Within r²SCAN, GdNi2Ga intermetallic (Pna2_1) is found to have a compression modulus of 120 GPa. LaY3O6 (Ia-3) was studied in PBEsol, where its compression modulus equals 143 GPa.